Computed values

Crystal, Space group, Case, Functional, Calculated band gap [eV]
monoclinic GaInS2Se, "Cm, No. 8", biaxially strained by +2.25% in the (001) plane, DD-RSH-CAM, 1.82